At the GGA-PBEsol level, the (10$\bar{1}$0) facet of ScOs$_2$ (P6$_3$/mmc) (film thickness 13.4 Å) shows a work function Φ of 3.74 eV. At the LDA level, a thin film exposing the (001) face of NiH (slab thickness of about 9 Å) shows a work function Φ of 5.21 eV. At the r²SCAN level, a (100) film of Cu2Sb (about 8 Å thick, with Au for the outermost Cu) shows a work function Φ of 4.64 eV. According to GGA-PBE, the (110) facet of L10 NiCu (film thickness 3.5 Å) has a work function Φ of 4.91 eV. According to GGA-PBEsol, the (11$\bar{2}$0) facet of HfWN$_2$ (P$\bar{6}$m2) (film thickness 4.4 Å) has a work function Φ of 4.09 eV. At the rSCAN level, a P$_{\mathrm{C}}$ center in a sheet of C (P doping level: 1.39%) (remark: doubtful) shows a work function Φ of 4.29 eV. According to RPBE, the (010) facet of Pt$_4$InSb (C2/m) (film thickness 4.0 Å) has a work function Φ of 4.61 eV. At the PW91 level, the (11-20) surface of PtAs2 (P-3m1) (9.0 Å film) shows a work function Φ of 4.82 eV. At the GGA-PBEsol level, the (110) facet of B2 TiRu (Pm$\bar{3}$m) (film thickness 8.6 Å) shows a work function Φ of 4.66 eV. According to vdW-DF-cx, the (100) facet of ordered W$_{0.5}$Mo$_{0.5}$ (Cmmm) (film thickness 6.3 Å) has a work function Φ of 3.51 eV. According to GGA-PBE, the (001) surface of Ni3In2Sb2 (C2/m) (10.3 Å film) has a work function Φ of 4.46 eV. According to GGA-PBEsol, the (010) surface of TiTaCoAl3 (Amm2) (7.3 Å film) has a work function Φ of 4.31 eV. At the GGA-PBEsol level, the (11$\bar{2}$0) facet of 1H-CaAlSi (film thickness 10.5 Å) shows a work function Φ of 4.12 eV. At the r²SCAN level, the (100) facet of PtHgPb$_4$ (I422) (film thickness 11.3 Å) shows a work function Φ of 3.91 eV. At the LDA level, the (100) facet of Fe$_2$ZrSi$_2$ (I4/mmm) (film thickness 7.6 Å) (remark: doubtful) shows a work function Φ of 4.93 eV. At the GGA-PBE level, the (101) surface of ThCr2Si2-type SrCo2P2 (I4/mmm) (10.6 Å film) shows a work function Φ of 4.39 eV. At the GGA-PBE level, the (11$\bar{2}$0) facet of FePtNi$_2$ (P$\bar{6}$m2) (film thickness 7.9 Å) shows a work function Φ of 4.66 eV. According to r²SCAN, a Bi$_{\mathrm{Sn}}$ center in a sheet of PtZrSnSe$_6$ (1 of 4 replaced) has a work function Φ of 5.93 eV. At the GGA-PBEsol level, the (010) facet of CrTaO$_4$ (Cmmm) (film thickness 9.8 Å) shows a work function Φ of 5.33 eV. At the PW91 level, the (100) facet of BaSrRuO$_4$ (I4mm) (film thickness 7.8 Å) shows a work function Φ of 2.56 eV. According to PBE+D3(BJ), a sheet of Y2C2IBr (Cm) (2 layers) (remark: doubtful) has a work function Φ of 4.51 eV. At the GGA-PBE level, a (010) film of TiAl2 (about 12 Å thick) shows a work function Φ of 3.98 eV. At the GGA-PBE level, the (001) facet of Ni$_3$Cd$_2$Sn$_2$ (C2/m) (film thickness 4.9 Å) shows a work function Φ of 4.31 eV. According to LDA, the (001) surface of rock-salt TiN (Fm-3m) (18.9 Å film) has a work function Φ of 3.30 eV. In experiments on TiN (Fm-3m), the work function is 4.7 eV. At the r²SCAN level, a thin film exposing the (001) face of Ru$_2$Al$_3$ (thickness ~7 Å, Cu replacing the outermost Al atoms) shows a work function Φ of 4.74 eV. At the GGA-PBEsol level, the (100) facet of LaIr$_2$Si$_2$ (P4/nmm) (film thickness 4.2 Å) shows a work function Φ of 3.98 eV. According to r2SCAN+rVV10, the (11$\bar{2}$0) facet of LiNiOS (P3m1) (film thickness 7.5 Å) has a work function Φ of 3.50 eV. At the r²SCAN level, a thin film exposing the (11$\bar{2}$0) face of CrNiTe$_2$ (slab thickness of about 8 Å) (remark: doubtful) shows a work function Φ of 4.68 eV. At the GGA-PBEsol level, the (110) facet of CoNiSi$_2$ (P4/mmm) (film thickness 11.8 Å) shows a work function Φ of 4.85 eV. According to PBE+rVV10L, the (110) facet of Pd (film thickness 6.9 Å) has a work function Φ of 4.82 eV. Measurements on it find a work function of 5.2 eV (single crystal, (110) face, photoemission). At the r²SCAN level, the (001) facet of MnP-type PtSi (film thickness 8.9 Å) shows a work function Φ of 4.92 eV. In experiments on PtSi (Pnma), the work function is 5.4 eV (approximate mid-value of reported values). At the GGA-PBEsol level, the (100) facet of Ti$_2$IrNiSi$_2$ (Pmn2$_1$) (film thickness 5.6 Å) shows a work function Φ of 4.58 eV.